HSE06 on r2SCAN+rVV10 geometries gives Zr-alloyed SrTiO3 perovskite with 6 Zr on the Ti sublattice per 8 formula units (one quasirandom arrangement, vanishing stress tensor, sp. gr. P21) (remark: not checked against measurements) a computed band gap of 4.6 eV.
PBEsol gives the polar Pca2₁ phase of HfO2 with 3.12 cat.% Mg and compensating vacancies on 1.56% of O sites ((001) film, ε_xx = ε_yy = 0%, single SQS cell (Hf31MgO63)) (remark: not checked against measurements) a computed band gap (counting any defect levels) of 3.8 eV.
HSE06 on r2SCAN+rVV10 geometries gives antipolar orthorhombic (Pbca) Hf0.5Zr0.5O2 with Gd on 6.25% of the cation sites and compensating vacancies on 1.56% of the O sites (clamped to the polar phase's (111) plane at -1% biaxial strain, in its own lowest orientation, one quasi-random Hf15Zr15Gd2O63 cell) (remark: not checked against measurements; 4f levels left out) a computed band gap (counting any defect levels) of 5.0 eV.
HSE06 on r2SCAN+rVV10 geometries gives orthorhombic HfO2 (space group Pbca, antipolar) (coherent with the (111) plane of the polar phase at +1% biaxial strain, in its own most stable orientation) (remark: not checked against measurements) a computed band gap of 6.0 eV.
HSE06 on r2SCAN+rVV10 geometries gives the polar Pca2₁ phase of HfO2 with 18.8 cat.% Er and compensating vacancies on 4.69% of O sites (zero pressure, one Hf26Er6O61 SQS) (remark: not checked against measurements; the polar phase is strongly distorted; 4f levels left out) a computed band gap (counting any defect levels) of 5.6 eV.
HSE06 on r2SCAN+rVV10 geometries predicts that a (110) superlattice of rock-salt MgO and CaO (1 and 1 cation planes in turn, stress-free, space group P4/mmm) (remark: not checked against measurements) has a computed band gap of 5.0 eV.
r2SCAN gives tetragonal (P42/nmc) ZrO2 with N on 1.56% of the anion sites and F on 1.56% of the anion sites (relaxed lattice, Zr32O62NF simulation cell) (remark: not checked against measurements) a computed band gap (counting any defect levels) of 4.2 eV.
r2SCAN+rVV10 gives P21/c HfO2 with 6.25% of the cations replaced by Ti (zero pressure, one Hf30Ti2O64 SQS) (remark: not checked against measurements) a computed band gap (counting any defect levels) of 3.4 eV.
HSE06 on r2SCAN+rVV10 geometries predicts that ZrO2 + 3.12 at.% Te (cation basis), orthorhombic Pbca, antipolar (zero pressure, one Zr31TeO64 SQS) (remark: not checked against measurements) has a computed band gap (counting any defect levels) of 4.2 eV.
HSE06 on r2SCAN+rVV10 geometries gives monoclinic P21/c ZrO2 (coherent with the (111) plane of the polar phase at -1% biaxial strain, in its own most stable orientation) (remark: not checked against measurements; the monoclinic phase is strongly distorted) a computed band gap of 5.8 eV.
HSE06 on r2SCAN+rVV10 geometries predicts that Sc/Ta-codoped ZrO2 in the antipolar Pbca phase, 6.25 cation% Sc and 6.25 cation% Ta (zero pressure, one Zr28Sc2Ta2O64 SQS) (remark: not checked against measurements) has a computed band gap (counting any defect levels) of 5.2 eV.
HSE06 on r2SCAN+rVV10 geometries predicts that wurtzite-type AlN with scandium on 25% of the cation sites, filling adjoining basal planes sequentially (relaxed lattice, Al36Sc12N48 simulation cell) (remark: this method missed its lab check) has a computed band gap (counting any defect levels) of 4.3 eV.